Calculated properties

Ta2AsP in P-6m2, neutral Vac(P), 36-atom simulation cell | DFT-PBEsol | average outward displacement of the defect's nearest neighbors: 0.000 Å | maximum displacement of a host atom from its unrelaxed position: 0.030 Å
La2CrAlO6 in R-3, neutral La-on-Al antisite, 40-atom cell | DFT-PBE | average outward displacement of the defect's nearest neighbors: 0.273 Å | maximum displacement of a host atom from its unrelaxed position: 0.406 Å
Cs6AuCuO2 in P-6m2, neutral O vacancy, 30-atom cell | DFT-PBEsol | average outward displacement of the defect's nearest neighbors: 0.341 Å | maximum displacement of a host atom from its unrelaxed position: 0.375 Å
ZnGeP2 in P-4m2, neutral Zn(Ge), 32-atom simulation cell | DFT-r2SCAN | average outward displacement of the defect's nearest neighbors: 0.002 Å | maximum displacement of a host atom from its unrelaxed position: 0.044 Å
Tl3AsSe2S in Cm, neutral Vac(Tl) (5-fold site), 28-atom simulation cell | DFT-r2SCAN | average outward displacement of the defect's nearest neighbors: 0.033 Å | maximum displacement of a host atom from its unrelaxed position: 0.265 Å
CdInAlO4 (cadmium indium aluminum oxide) in R3m, neutral In(Cd), 28-atom simulation cell | DFT-PBE | average outward displacement of the defect's nearest neighbors: -0.073 Å | maximum displacement of a host atom from its unrelaxed position: 0.119 Å
SnSi3 (tin silicide) in P-4m2, neutral Vac(Si) (next to 4 Si), 32-atom simulation cell | DFT-PBE | average outward displacement of the defect's nearest neighbors: -0.364 Å | maximum displacement of a host atom from its unrelaxed position: 0.428 Å
TiTa2NbC4 (titanium tantalum niobium carbide) in R3m, neutral Vac(Ti), 32-atom simulation cell | DFT-r2SCAN | average outward displacement of the defect's nearest neighbors: 0.066 Å | maximum displacement of a host atom from its unrelaxed position: 0.078 Å
Ti4AlGeC2 in P-6m2, neutral Al vacancy, under -1.2% of biaxial strain in the (0001) plane (on the ordered crystal's own axes), 32-atom cell | DFT-PBE | average outward displacement of the defect's nearest neighbors: 0.001 Å | maximum displacement of a host atom from its unrelaxed position: 0.023 Å
MgAl2SiO6 in P-3m1, neutral Vac(Mg), 40-atom simulation cell | PBE+D3(BJ) | average outward displacement of the defect's nearest neighbors: 0.117 Å | maximum displacement of a host atom from its unrelaxed position: 0.117 Å
Mn2As in P4/nmm, neutral Mn vacancy (12-fold site), 24-atom cell | DFT-PBEsol | average outward displacement of the defect's nearest neighbors: -0.024 Å | maximum displacement of a host atom from its unrelaxed position: 0.089 Å
Ru-Ga-Al compound Ru2GaAl in P4/mmm, neutral Vac(Al), 32-atom simulation cell | DFT-PBEsol | average outward displacement of the defect's nearest neighbors: -0.050 Å | maximum displacement of a host atom from its unrelaxed position: 0.051 Å
CSi4 in C2/m, neutral Si vacancy (site 2 of 4), 30-atom cell | DFT-r2SCAN | average outward displacement of the defect's nearest neighbors: -0.343 Å | maximum displacement of a host atom from its unrelaxed position: 0.652 Å
α-quartz SiO2 in P3_121, neutral Vac(Si), 27-atom simulation cell | DFT-PBE | average outward displacement of the defect's nearest neighbors: -0.083 Å | maximum displacement of a host atom from its unrelaxed position: 0.461 Å
Hg2Zn2S3Se in P3m1, neutral Vac(S) (next to 1 Hg and 3 Zn), 32-atom simulation cell | DFT-r2SCAN | average outward displacement of the defect's nearest neighbors: -0.149 Å | maximum displacement of a host atom from its unrelaxed position: 1.692 Å
Sr2Pb2O3S in Fmm2, neutral S vacancy, 32-atom cell | rev-vdW-DF2 | average outward displacement of the defect's nearest neighbors: -0.189 Å | maximum displacement of a host atom from its unrelaxed position: 0.719 Å
wurtzite AlP, neutral P(Al), 36-atom simulation cell | DFT-r2SCAN | average outward displacement of the defect's nearest neighbors: 0.030 Å | maximum displacement of a host atom from its unrelaxed position: 0.056 Å
Ga8Se5S3 in P3m1, neutral Se-on-S antisite (site 1 of 3), 48-atom cell | r²SCAN+D3(BJ) | average outward displacement of the defect's nearest neighbors: 0.059 Å | maximum displacement of a host atom from its unrelaxed position: 0.061 Å
Ta6CN2 in P312, neutral Vac(N) (site 1 of 2), 27-atom simulation cell | DFT-PBEsol | average outward displacement of the defect's nearest neighbors: 0.009 Å | maximum displacement of a host atom from its unrelaxed position: 0.028 Å
MnTe (manganese telluride) in P-3m1, neutral Vac(Te), 36-atom simulation cell | DFT-PBEsol | average outward displacement of the defect's nearest neighbors: -0.630 Å | maximum displacement of a host atom from its unrelaxed position: 1.708 Å
Ag-Al compound AgAl in Pm, neutral Vac(Ag) (site 4 of 4), 32-atom simulation cell | DFT-r2SCAN | average outward displacement of the defect's nearest neighbors: -0.049 Å | maximum displacement of a host atom from its unrelaxed position: 0.116 Å
WMo3C4 (tungsten molybdenum carbide) in Pmm2, neutral Vac(Mo) (site 1 of 2), 32-atom simulation cell | DFT-PBE | average outward displacement of the defect's nearest neighbors: 0.106 Å | maximum displacement of a host atom from its unrelaxed position: 0.113 Å
MoWSe4 (molybdenum tungsten selenide) in P-3m1, neutral Se(Mo), 36-atom simulation cell | PBE+D3(BJ) | average outward displacement of the defect's nearest neighbors: 0.140 Å | maximum displacement of a host atom from its unrelaxed position: 0.193 Å
Ga4AlAs5 (gallium aluminum arsenide) in I-4, neutral Vac(As) (next to 4 Ga), 40-atom simulation cell | DFT-PBEsol | average outward displacement of the defect's nearest neighbors: -0.283 Å | maximum displacement of a host atom from its unrelaxed position: 0.286 Å
MnPtSb in F-43m, neutral Sb-on-Mn antisite, 24-atom cell | DFT-PBE | average outward displacement of the defect's nearest neighbors: 0.043 Å | maximum displacement of a host atom from its unrelaxed position: 0.097 Å
AlF3 in Pm-3m, neutral Al vacancy, 32-atom cell | DFT-r2SCAN | average outward displacement of the defect's nearest neighbors: 0.001 Å | maximum displacement of a host atom from its unrelaxed position: 0.002 Å
stannite-type Cu2ZnGeS4, neutral Vac(Cu), 32-atom simulation cell | DFT-r2SCAN | average outward displacement of the defect's nearest neighbors: -0.063 Å | maximum displacement of a host atom from its unrelaxed position: 0.075 Å
hexagonal La2O3 in P-3m1, neutral Vac(La), 30-atom simulation cell | DFT-r2SCAN | average outward displacement of the defect's nearest neighbors: 0.327 Å | maximum displacement of a host atom from its unrelaxed position: 0.936 Å
HfCoNiSi2 (hafnium cobalt nickel silicide) in C2/m, neutral Vac(Ni), 30-atom simulation cell | DFT-PBEsol | average outward displacement of the defect's nearest neighbors: -0.231 Å | maximum displacement of a host atom from its unrelaxed position: 0.259 Å
Ge3Si3N8 in Cc, neutral N vacancy (site 2 of 8), 28-atom cell | DFT-PBE | average outward displacement of the defect's nearest neighbors: -0.022 Å | maximum displacement of a host atom from its unrelaxed position: 0.190 Å
ScGaAl2N4 (scandium gallium aluminum nitride) in Pm, neutral Vac(N) (next to 1 Al, 1 Ga and 2 Sc), biaxial ε_∥ = +3% in (010) ∥ {11-20}_hex of the parent lattice, cell size 32 atoms | DFT-PBEsol | average outward displacement of the defect's nearest neighbors: -0.064 Å | maximum displacement of a host atom from its unrelaxed position: 0.165 Å
TaNbC2 (tantalum niobium carbide) in R-3m, neutral Ta(Nb), 28-atom simulation cell | DFT-PBE | average outward displacement of the defect's nearest neighbors: -0.016 Å | maximum displacement of a host atom from its unrelaxed position: 0.019 Å